CuAg<sub>2</sub>, slab cut parallel to the (0001) plane, ~13 Å thick ({111} of the parent cubic lattice) by LDA => density of states within about 0.2 eV of the Fermi level 0.282 states/eV per atom
GeSiO<sub>4</sub> (space group I-4), Sb replacing Si, 1-in-5 replacement by PBE => net spin moment of the cell 1 μB, largest spin moment on one atom 0.168 μB
IrCu5 (space group C2/m), (100) surface, 18.8 Å film by PBE => work function 4.96 eV
Ni<sub>7</sub>CoNb<sub>3</sub> (space group Cm) by LDA => density of states within about 0.4 eV of the Fermi level 0.678 states/eV per atom
In<sub>2</sub>ClBr (space group Amm2) by rev-vdW-DF2 => volume 30.8 Å³/atom
Ti<sub>3</sub>Hf<sub>2</sub>N<sub>5</sub> (space group I4/mmm) by PBEsol => lattice constant a 3.077 Å, lattice constant c 21.65 Å
antimony selenide (Sb<sub>2</sub>Se<sub>3</sub>) (space group Pnma) by HSE06 => calculated smallest direct gap 1.282 eV [experimental value: smallest direct gap 1.17 eV (orthorhombic, 298 K)]
NiMnF<sub>4</sub> (space group Cmmm) by mBJ (remark: not the ground state) => calculated gap between filled and empty levels 4.572 eV
ZrHf<sub>3</sub>O<sub>8</sub> (space group P2/m), neutral Hf vacancy (site 2 of 2), 24-atom supercell, referenced to the pure elements by RPBE (remark: doubtful: it includes the strain energy of another functional's geometry) => formation energy 16.39 eV
AlLaH<sub>6</sub> (space group R-3m), (11-20) surface plane, 9.7 Å thick film by PBEsol => surface energy 0.56 J/m2
CoFe<sub>7</sub> (space group Im-3m), Ni replacing Co, 1-in-4 replacement by PBE => lattice constant a 5.697 Å, mean distance from the doped site to its 8 nearest neighbours 2.483 Å, change in volume per atom 0.468 %
SnSi<sub>5</sub>C<sub>6</sub> (space group P3m1), neutral Sn-on-Si antisite (site 4 of 5), calculated in a cell of 48 atoms by PBE => mean outward shift of the defect site's first shell of neighbours 0.177 Å, largest shift of a host atom 0.212 Å
GaIn<sub>2</sub>NAs<sub>2</sub> (space group Imm2), (100) surface plane, 5.8 Å thick film by PBE+D4 => ionization potential 4.86 eV
NaBiH6 (space group R-3), under -1.5% of biaxial strain in the (0001) plane by PBE => density of states within about 0.4 eV of the Fermi level 0.066 states/eV per atom
PtTe (space group R-3m) by PBEsol => formation energy -0.35 eV/atom
anti-CdI2-type dititanium oxide, (10-10) surface plane, 5.2 Å thick film by PBE => density of states within about 0.2 eV of the Fermi level 1.705 states/eV per atom
manganese disulfide (MnS<sub>2</sub>) (space group P-1), two-dimensional crystal, thickness 1 layer by PBE => calculated smallest direct gap 0.785 eV
ZnHgTeSe (space group P3m1) by HSE06 => calculated band gap 0.17 eV
In<sub>4</sub>CuAg (space group I422), Ge replacing In, doped with 6.25% germanium by PBEsol => density of states within about 0.4 eV of the Fermi level 0.359 states/eV per atom
MgZr2O5 (space group Cmcm) by PBE (remark: doubtful: it includes the strain energy of another functional's geometry) => formation energy -3.20 eV/atom
Au<sub>2</sub>P<sub>3</sub> (space group C2/m), C replacing P (3-fold site), 1-in-18 replacement by r2SCAN => substitution energy 1.74 eV
rock-salt strontium selenide, (110) surface plane, 11.0 Å thick film by PBEsol => mean distance to the nearest neighbour 3.032 Å, distance between the film's outermost nuclei 8.775 Å, shortest distance between two atoms 2.982 Å
VMo<sub>2</sub>WS<sub>8</sub> (space group Pmm2) by r2SCAN+D3(BJ) => density of states within about 0.4 eV of the Fermi level 0.227 states/eV per atom
MoRe<sub>3</sub>O<sub>12</sub> (space group Im-3m), neutral O vacancy (next to 1 Mo and 1 Re), 32-atom supercell, referenced to the pure elements by LDA => formation energy 4.19 eV